DFT results

Formula & Case & Method & Remark & Change in adsorption energy relative to the clean surface (positive = weaker binding) [eV] \\
\hline
Si$_{2}$Cl$_{6}$ on iPr-dad-precovered Ni/Si-terminated NiSi(111) (0.6 iPr-dad/nm²) & 1.54 nm² cell, iPr-dad: 1,4-diisopropyl-1,4-diazabutadiene & RPBE//rev-vdW-DF2 & the same calculation in rev-vdW-DF2 missed its lab check on clean surfaces; the clean surface's cell may differ in width & 0.04 \\
CH$_{3}$ adsorbed on (211)-oriented rhodium after prior adsorption of 1.7 C₅H₅ groups per nm² & slab cell with a surface area of 1.78 nm² & rev-vdW-DF2 & this method missed its lab check on clean surfaces; the search may have missed a lower arrangement of the layer; the clean surface's cell may differ in width & 0.04 \\
HCO adsorbed on (10$\bar{1}$5)-oriented ruthenium after prior adsorption of 1.8 C₅H₅ groups per nm² & slab cell with a surface area of 1.69 nm² & RPBE//rev-vdW-DF2 & the same calculation in rev-vdW-DF2 missed its lab check on clean surfaces; the clean surface's cell may differ in width & 0.18 \\
Al(CH$_{3}$)$_{2}$ on the Al-terminated RuAl(100) surface bearing 2.5 acetylacetonate ligands per nm² & 1.61 nm² cell, acac: acetylacetonate & optB88-vdW//rev-vdW-DF2 & the same calculation in rev-vdW-DF2 missed its lab check on clean surfaces; the clean surface's cell may differ in width & -0.35 \\
TaBr$_{5}$ on Al-terminated Al$_{3}$Ta(110) with a preadsorbed CH$_{3}$CH(CH$_{2}$)CH$_{3}$ density of 3.6 × 10¹⁴ cm⁻² & slab cell with a surface area of 1.4 nm² & RPBE//rev-vdW-DF2 & the same calculation in rev-vdW-DF2 missed its lab check on clean surfaces; it binds differently on the clean surface & 2.08 \\
CO2 adsorbed on Ir(211) precovered with 5.5 O per nm² & 1.09 nm² cell & RPBE//rev-vdW-DF2 & the same calculation in rev-vdW-DF2 missed its lab check on clean surfaces; it binds differently on the clean surface & 0.19 \\
SiH$_{2}$Cl$_{2}$* on Si-terminated RhSi(011) (MnP prototype, b < a < c) at a preadsorbed Cl coverage of 8.8 nm⁻² & slab cell with a surface area of 1.58 nm² & r2SCAN+rVV10//rev-vdW-DF2 & the same calculation in rev-vdW-DF2 missed its lab check on clean surfaces; an adsorbed state may be short-lived & 0.17 \\
OH on acac-precovered Mo(110) (2.3 acac/nm²) & 1.75 nm² cell, acac: acetylacetonate & optB88-vdW//rev-vdW-DF2 & the same calculation in rev-vdW-DF2 missed its lab check on clean surfaces; the layer rearranges into a lower form than its reference; the clean surface's cell may differ in width & 0.19 \\
TiCpCl3 adsorbed on Al-terminated γ-TiAl(110) precovered with 17.5 Al per nm² & slab cell with a surface area of 1.37 nm² & rev-vdW-DF2 & this method missed its lab check on clean surfaces; an adsorbed state may be short-lived; it binds differently on the clean surface & -0.29 \\
AlH(CH3) adsorbed on Al-terminated θ-CuAl2(001) precovered with 1.1 iPr-amd per nm² & 1.83 nm² cell, iPr-amd: N,N'-diisopropylacetamidinate & optB88-vdW//rev-vdW-DF2 & the same calculation in rev-vdW-DF2 missed its lab check on clean surfaces; the clean surface's cell may differ in width & 0.13 \\
atomic H adsorbed on Co/Si-terminated CoSi(100) precovered with 0.6 iPr-dad per nm² & 1.56 nm² cell, iPr-dad: 1,4-diisopropyl-1,4-diazabutadiene & r2SCAN+rVV10//rev-vdW-DF2 & the same calculation in rev-vdW-DF2 missed its lab check on clean surfaces; the slab's lower magnetic state isn't used; the clean surface's cell may differ in width & -0.17 \\
SiH3N(CH3)2 adsorbed on Si-terminated tetragonal MoSi2(112) precovered with 1.8 C6H6 per nm² & 1.65 nm² cell & rev-vdW-DF2 & this method missed its lab check on clean surfaces; an adsorbed state may be short-lived; the clean surface's cell may differ in width & 0.50 \\
Si2H6 adsorbed on Si-terminated IrSi(011) (axes b < a < c) precovered with 4.4 PF3 per nm² & 1.57 nm² cell & rev-vdW-DF2 & this method missed its lab check on clean surfaces; an adsorbed state may be short-lived; it may split as it lands; it binds differently on the clean surface & 0.12 \\
Si$_{2}$Cl$_{6}$ adsorbate on the Si-terminated (011) surface of PtSi (axis setting b < a < c) precovered with 17.7 Pt atoms per nm² & slab cell with a surface area of 1.58 nm² & optB88-vdW//rev-vdW-DF2 & the same calculation in rev-vdW-DF2 missed its lab check on clean surfaces; it binds differently on the clean surface & -0.26 \\
SiH$_{3}$N(CH$_{3}$)$_{2}$ adsorbed on Si-terminated TaSi$_{2}$(10$\bar{1}$2) precovered with 6.5 I per nm² & slab cell with a surface area of 1.53 nm² & r2SCAN+rVV10//rev-vdW-DF2 & the same calculation in rev-vdW-DF2 missed its lab check on clean surfaces; the surface itself rearranges; an adsorbed state may be short-lived; it may split as it lands; the search may have missed a lower arrangement of the layer; it binds differently on the clean surface & 1.36 \\
WO$_{2}$Cl$_{2}$ on Si-terminated tetragonal WSi$_{2}$(112) in the presence of preadsorbed hydrogen (7.2 × 10¹⁴ atoms/cm²) & slab cell with a surface area of 1.24 nm² & rev-vdW-DF2 & this method missed its lab check on clean surfaces; the layer rearranges into a higher form than its reference, and a lower one may exist; it may split as it lands & 0.24 \\
MoO2Br2 adsorbed on Si-terminated Mo3Si(110) precovered with 7.4 Br per nm² & 1.35 nm² cell & RPBE//rev-vdW-DF2 & the same calculation in rev-vdW-DF2 missed its lab check on clean surfaces; it may split as it lands; it binds differently on the clean surface & 1.53 \\
SiHI$_{2}$ on Si-terminated CoSi$_{2}$(111) with a preadsorbed CO density of 3.6 × 10¹⁴ cm⁻² & slab cell with a surface area of 1.12 nm² & optB88-vdW//rev-vdW-DF2 & the same calculation in rev-vdW-DF2 missed its lab check on clean surfaces; an adsorbed state may be short-lived & 0.29 \\
Ni(CO)$_{4}$/NiAl(110) adsorption system (Al/Ni-terminated, 12.8 Al/nm² preadsorbed) & slab cell with a surface area of 0.94 nm² & rev-vdW-DF2 & this method missed its lab check on clean surfaces; the surface itself rearranges; an adsorbed state may be short-lived; the clean surface was searched harder than the layer & 0.92 \\
TiF$_{4}$ adsorbed on Al-terminated Al$_{3}$Ti(110) precovered with 17.1 H per nm² & slab cell with a surface area of 1.4 nm² & rev-vdW-DF2 & this method missed its lab check on clean surfaces; the search may have missed a lower arrangement of the layer; it binds differently on the clean surface & 1.34 \\
AlCl3 adsorbed on the Br-precovered (7.7 nm⁻²), Al/Sc-terminated Al3Sc(111) surface & surface cell area 1.16 nm² & RPBE//rev-vdW-DF2 & the same calculation in rev-vdW-DF2 missed its lab check on clean surfaces; it binds differently on the clean surface & 0.98 \\
Si$_{2}$H$_{6}$ adsorbed on Si-terminated NbSi$_{2}$(10$\bar{1}$2) precovered with 16.3 F per nm² & slab cell with a surface area of 1.53 nm² & RPBE//rev-vdW-DF2 & the same calculation in rev-vdW-DF2 missed its lab check on clean surfaces; the surface itself rearranges; it may split as it lands; an adsorbed state may be short-lived; the layer has a lower arrangement that the search missed; may include a further rebuilding of the surface; it binds differently on the clean surface & 0.32 \\
Al(CH$_{3}$)$_{2}$Cl on Al/Co-terminated CoAl(110) in the presence of preadsorbed chlorine (6.6 × 10¹⁴ atoms/cm²) & slab cell with a surface area of 0.91 nm² & optB88-vdW//rev-vdW-DF2 & the same calculation in rev-vdW-DF2 missed its lab check on clean surfaces; an adsorbed state may be short-lived; it may split as it lands; it binds differently on the clean surface & 1.22 \\